Simulation summary

S-doped GaSb (F-43m, 5.5×10²⁰ cm⁻³, 3.12% of Sb sites substituted), periodic array of neutral dopants, at the undoped r2SCAN+rVV10 lattice
functional: DFT (r2SCAN)
remark: not checked against measurements; rough, as the carriers share unlike valleys
theoretical change in the band gap from the dopants' lattice strain alone: 0.031 eV